Simulation summary

HSE06+D3 gives TaNbO4Cl2 [Pm] a V/N of 15.5 Å^3/atom.